Simulation summary

formula, theory, remark, result
TaSi₂ (0001)/As₂Se₃ (010), r²SCAN+rVV10, this method failed a lab check: work of separation, work of separation 1.48 J/m^2
"Al (110)/PbZrO₃ (100), coincidence cell 4", r²SCAN+rVV10, this method failed a lab check: work of separation, work of separation 0.791 J/m^2
Pnma NiSi(111) on C2/c Li3TaO4(001), r²SCAN+rVV10 with HSE06 band edges, this method failed a lab check: a barrier's change between two metals on one substrate, Ec − EF at the interface 2.13 eV; EF − Ev at the interface 4.03 eV
CaS (100)/Pr₂O₂S (01-11) stack, r²SCAN+rVV10 with HSE06 band edges, 4f levels left out, band offset VBM(film) − VBM(substrate) 0.477 eV; band offset CBM(film) − CBM(substrate) -0.00311 eV
Li₃As (0001)/Si (111) stack, r²SCAN+rVV10 with HSE06 band edges, -, band offset VBM(film) − VBM(substrate) -0.595 eV; band offset CBM(film) − CBM(substrate) -0.629 eV
PtSi (011) contact on Ba₃V₂O₈ (0001), r²SCAN+rVV10 with HSE06 band edges, this method failed a lab check: a barrier's change between two metals on one substrate, Ec − EF at the interface 1.01 eV; EF − Ev at the interface 4.34 eV
In₄Sn₃O₁₂ (01-1)/TiO₂ (110) (P4₂/mnm), r²SCAN+rVV10, -, work of separation 1.15 J/m^2; shortest distance across the interface 1.89 Å; interface dipole 0.0637 eV
junction between Ge₀.₉₀₆₂₅Si₀.₀₉₃₇₅ and ZnS₀.₇₅Se₀.₀₆₂₅Te₀.₁₈₇₅ on GaAs(110), HSE06 + SOC, this method failed a lab check: barrier for electrons, band offset CBM(second layer) − CBM(first layer) 0.0159 eV